{"formula": "Ta2CoB2", "sg": "Immm", "case": "(103) surface", "xc": "r²SCAN", "work function φ [eV]": 4.1}